Simulation summary

| compound | space group | case | functional | remark | result |
|---|---|---|---|---|---|
| LaO2 | Amm2 | (010) surface, 5.6 Å film | r²SCAN | - | electron affinity (EA) 2.2 eV |
| KNaCdSnS4 | I-4 | Au substituting for Cd, 1 in 4 | vdW-DF-cx | - | total spin magnetic moment of the cell 1 μ_B; largest single-site spin moment (m$_{max}$) 0.286 μ_B |
| MoSi2-type Au$_{2}$Al | - | (101) facet, 15.6 Å thick film | LDA | doubtful: it includes the strain energy of another functional's geometry | surface energy γ 1.5 J m-2 |
| MgHgZn2S4 | R3m | - | PET-OMat-S (machine-learned potential) | - | single-crystal elastic constant C44 20.58 GPa; Poisson's ratio ν$_{H}$ in the Hill approximation 0.322; polycrystalline longitudinal elastic wave velocity v$_{l}$ 4.505 km s⁻¹; isotropic aggregate V$_{S}$ 2.308 km s⁻¹; elastic Debye temperature θ$_{D}$ 272.6 K |
| LaPd$_{9}$In$_{2}$ | #123 | cadmium atom occupying an indium lattice site ($\mathrm{Cd_{In}}$), on 1 of 4 sublattice sites | PET-MAD-S 1.6 (machine-learned potential) | - | ΔE$_{sub}$ 0.7 eV |
| FeSi2 | P4/mmm | Co substituting for Si, 1 in 16 | PBEsol+SOC | - | density of states within about 0.4 eV of the Fermi energy 0.466 states/eV per atom; total spin magnetic moment of the cell 0.740 μ_B; largest single-site spin moment (m$_{max}$) 0.543 μ_B; largest orbital moment magnitude on any atom 0.047 μ_B |
| Ba4SbTe2Br | I4/mmm | (100) surface, 10.3 Å film | GGA-PBEsol | - | electron affinity (EA) 2.6 eV |
| Sc$_{4}$Ir$_{2}$Si | #166 | - | v2-sregTM | - | density of states within about 0.2 eV of the Fermi energy 0.483 states/eV per atom |